Calculated properties

Within DFT (r2SCAN), BaAg2Zn5 in Immm is found to have a mean Bader charge (Ba) of 1.24 e, a mean Bader charge (Ag) of -0.59 e and a mean Bader charge (Zn) of -0.01 e. Within DFT (r2SCAN), AgPd₂Sr₅ in I4/mcm, tetragonal is found to have a states at the Fermi level of 0.70 per eV per atom. PtMnCaGe₂ in I-4m2, tetragonal was studied in DFT (r2SCAN), where its resistivity times mean free path along worst axis equals 43.5 ×10⁻¹⁶ Ω m². Within DFT (r2SCAN), BaRh5P3 in Cmcm is found to have a nearest neighbours (Rh–P) of 2.24 Å and a nearest neighbours (Ba–P) of 3.28 Å. Pd₂ZrMgSb₂ in I-42d, tetragonal was studied in DFT (r2SCAN), where its mean Bader charge (Mg) equals 1.63 e, its mean Bader charge (Zr) equals 1.69 e, its mean Bader charge (Pd) equals -1.20 e and its mean Bader charge (Sb) equals -0.46 e. Ca2Ag3Zn in Cm was studied in DFT (r2SCAN), where its nearest neighbours (Ag–Zn) equals 2.63 Å and its nearest neighbours (Ca–Ag) equals 3.16 Å. Within r²SCAN+rVV10, La3GaSe2 in Immm is found to have an elastic constant (C11) of 103 GPa, an elastic constant (C12) of 18.4 GPa, an elastic constant (C13) of 69.5 GPa, an elastic constant (C22) of 159 GPa, an elastic constant (C23) of 18.7 GPa and an elastic constant (C33) of 110 GPa. InSb₂Te in P4/mmm, tetragonal was studied in r²SCAN+rVV10, where its electrons per atom (filled shells, In 5s) equals 1.4, its band centre from the Fermi level (filled shells, In 5s) equals -5.06 eV, its electrons per atom (filled shells, In 5p) equals 1.7, its electrons per atom (filled shells, Sb 5s) equals 1.7, its band centre from the Fermi level (filled shells, Sb 5s) equals -9.20 eV and its electrons per atom (filled shells, Sb 5p) equals 3.2.